{"compound": "Sr4Nb2O9", "space_group": "P63/m", "system": "conduction-band electrons", "method": "HSE06+SOC", "S (600 K, doping 1e+18 cm⁻³) [μV K⁻¹]": -703, "S (600 K, doping 1e+19 cm⁻³) [μV K⁻¹]": -505, "S (600 K, doping 1e+20 cm⁻³) [μV K⁻¹]": -311, "S (600 K, doping 1e+21 cm⁻³) [μV K⁻¹]": -135}
{"compound": "Sc4C3", "space_group": "I-43d", "method": "r2SCAN", "fixed-lattice dE_CBM/dT at room temperature [meV/K]": -0.14, "CBM ZPR (fixed lattice) [meV]": -56, "conduction band edge shift at room temperature (fixed lattice) [meV]": -78}